First-principles data

With PBEsol, we obtain for MgCdC₂O₆ [R-3] (using the MgFeC₂O₆ cell parameters) an elastic constant C33 of 168.2 GPa, an elastic constant C44 of 58.98 GPa, an isotropic Poisson ratio (VRH) of 0.343, a polycrystalline longitudinal sound velocity of 7.386 km s⁻¹, a shear sound speed (polycrystalline) of 3.612 km s⁻¹ and a Debye characteristic temperature from elastic data of 573.2 K.
Calculations on TaRu₂Al₅ [I4/mmm] with r2SCAN yield an elastic constant C33 of 216.3 GPa, an elastic constant C44 of 100.3 GPa, an isotropic Poisson ratio (VRH) of 0.250, a polycrystalline longitudinal sound velocity of 6.194 km s⁻¹, a shear sound speed (polycrystalline) of 3.577 km s⁻¹ and a Debye characteristic temperature from elastic data of 481.4 K.
With r2SCAN, we obtain for MgSc₂ZrO₆ [R3] an elastic constant C33 of 251.3 GPa, an elastic constant C44 of 83.04 GPa, an isotropic Poisson ratio (VRH) of 0.294, a polycrystalline longitudinal sound velocity of 8.144 km s⁻¹, a shear sound speed (polycrystalline) of 4.401 km s⁻¹ and a Debye characteristic temperature from elastic data of 644.3 K.
With PBEsol, we obtain for hexagonal Al₄SiC₄ an elastic constant C33 of 387.1 GPa, an elastic constant C44 of 109.2 GPa, an isotropic Poisson ratio (VRH) of 0.212, a polycrystalline longitudinal sound velocity of 10.61 km s⁻¹, a shear sound speed (polycrystalline) of 6.417 km s⁻¹ and a Debye characteristic temperature from elastic data of 943.1 K.